Simulation summary

* PdNiGe in P4/nmm, neutral Pd vacancy, 24-atom cell, from the pure elements: PET-OMat-S (machine-learned potential) defect formation enthalpy ΔHf 1.37 eV
* (001)-oriented PdSr2O3 surface in Immm, #71, film 12.7 angstroms in thickness: GGA-PBEsol surface energy 0.67 J/m^2